Computed values

## tetragonal lanthanum oxide fluoride [P4/nmm]
HSE06 hybrid DFT results
computed energy band gap: 6.31 eV

## Pa2FeSi3 [Imm2]
r2SCAN meta-GGA results
net magnetic moment μ: 0.00 μB/atom

## DyNi4B4 [P42/n]
DFT (PBE) results
remark: 4f moments left out
net magnetic moment μ: 0.00 μB/atom

## Al$_3$PdSc$_2$ [R-3m]
r2SCAN meta-GGA results
net magnetic moment μ: 0.00 μB/atom

## AlGaCl$_6$ [Cm]
r²SCAN+D4 results
E$_{form}$: -1.56 eV atom⁻¹

## RuCrCl$_6$ [P-31m], double counting: following, kelvin: 600
PBEsol+DMFT at 600 K results
magnetic-ion share of the DOS at whichever edge of that gap has the smaller share: 72 %

## cubic K2SiF6 [Fm-3m]
r2SCAN meta-GGA results
net magnetic moment μ: 0.00 μB/atom

## DyPt3B2 [P6/mmm]
DFT (PBE) results
remark: 4f moments left out
maximum on-site magnetic moment: 0.09 Bohr magnetons
saturation magnetization: 0.03 T
spin polarization ratio at the Fermi energy (absolute value): 7 %
FM stabilisation energy against the most favourable competing order: 2 meV per magnetic atom

## PI3 [R3m]
HSE06+D3 results
computed energy band gap: 2.21 eV

## CoNpB$_4$ [Pbam]
PBEsol, at 300 K with vibrations results
vibrationally corrected PBEsol equilibrium volume at 300 K: 9.22 A^3/atom

## SnH4 [P-3m1]
rev-vdW-DF2 results
E$_{form}$: 0.11 eV atom⁻¹

## BaCd(CO3)2 [R-3]
r2SCAN meta-GGA results
V/N: 13.9 A^3/atom

## NiYb$_2$BaO$_5$ [Immm]
HSE06 hybrid DFT results
E$_{form}$: -2.79 eV atom⁻¹

## ReOsO$_6$ [P4/mmm]
r2SCAN meta-GGA results
modulus of rigidity (G): 133.7 GPa
Young's modulus of elasticity: 342 GPa

## WSn$_3$O$_6$ [C2/c]
r²SCAN+rVV10 results
E$_{form}$: -1.80 eV atom⁻¹

## BeLi$_2$O$_2$ [P2$_1$/c]
r2SCAN meta-GGA results
D$_{calc}$: 2.37 g cm⁻³
crystal binding energy relative to isolated atoms: 4.91 eV atom⁻¹